Computed values

With PET-OMAD-S (machine-learned potential), we obtain for BeP2Sr2 [#36] (remark: without LO-TO splitting) a top optical phonon of 565 cm-1.

With PET-OMAD-S (machine-learned potential), we obtain for Ag5Pt7 [#10] (remark: without LO-TO splitting) a top optical phonon of 196 cm-1.

Calculations on GeTiZr [#189] with DFT-PBEsol (remark: without LO-TO splitting) yield a top optical phonon of 310 cm-1.

With DFT (r2SCAN), we obtain for Ti2MoMn3 [P4/mmm] (remark: without LO-TO splitting) a top optical phonon of 322 cm-1.

With DFT-PBEsol, we obtain for InPd2Ti [#194] (remark: without LO-TO splitting) a top optical phonon of 225 cm-1.

Calculations on Pt5Pd4 [Immm] with MACE-MPA-0 (machine-learned potential) (remark: without LO-TO splitting) yield a top optical phonon of 188 cm-1.

Calculations on As2NiY2 [#194] with PET-OMat-S (machine-learned potential) (remark: without LO-TO splitting) yield a top optical phonon of 250 cm-1.

Calculations on Nb2O8TiV [#44] with PET-OMat-S (machine-learned potential) (remark: without LO-TO splitting) yield a top optical phonon of 737 cm-1.

Calculations on AsClSe [#156] with PET-OMAD-S+D3(BJ) (machine-learned potential) (remark: without LO-TO splitting) yield a top optical phonon of 284 cm-1.

Calculations on stannite Ag2CdGeSe4 [I-42m] with PET-OMAD-S (machine-learned potential) (remark: without LO-TO splitting) yield a top optical phonon of 259 cm-1.

With MACE-MPA-0 (machine-learned potential), we obtain for CaNbO4 [P-1] (remark: without LO-TO splitting) a top optical phonon of 882 cm-1.

Calculations on Ni4Ta3 [#139] with MACE-MPA-0 (machine-learned potential) (remark: without LO-TO splitting) yield a top optical phonon of 187 cm-1.

Calculations on Rb2Se2Te [#36] with MACE-MPA-0+D3(BJ) (machine-learned potential) (remark: without LO-TO splitting) yield a top optical phonon of 189 cm-1.

With PET-OMat-S (machine-learned potential), we obtain for Y2ZrAs3 [I4/mmm] (remark: without LO-TO splitting) a top optical phonon of 217 cm-1.

With MACE-MPA-0 (machine-learned potential), we obtain for YTi2Co3 [P4/mmm] (remark: without LO-TO splitting) a top optical phonon of 273 cm-1.

With PET-MAD-S 1.6 (machine-learned potential), we obtain for Ag7Au2Ga2 [#12] (remark: without LO-TO splitting) a top optical phonon of 180 cm-1.

With PET-OMat-S (machine-learned potential), we obtain for MoNi2Si3 [#160] (remark: without LO-TO splitting) a top optical phonon of 379 cm-1.

With PET-MAD-S 1.6 (machine-learned potential), we obtain for Ag4Al5 [#2] (remark: without LO-TO splitting) a top optical phonon of 300 cm-1.

With PET-OMat-S (machine-learned potential), we obtain for BaCaLa [#129] (remark: without LO-TO splitting) a top optical phonon of 136 cm-1.

Calculations on AgCo3Ir2 [#156] with SevenNet-0 (machine-learned potential) (remark: without LO-TO splitting) yield a top optical phonon of 294 cm-1.

Calculations on Hf2In3Zr [#65] with MACE-MPA-0 (machine-learned potential) (remark: without LO-TO splitting) yield a top optical phonon of 161 cm-1.

Calculations on Ag2Pd7 [#162] with EAM (force field) (remark: without LO-TO splitting) yield a top optical phonon of 184 cm-1.

Calculations on BiGa4In [#191] with DFT-PBEsol (remark: without LO-TO splitting) yield a top optical phonon of 133 cm-1.

With PET-OMat-S (machine-learned potential), we obtain for AlCuTi [#187] (remark: without LO-TO splitting) a top optical phonon of 350 cm-1.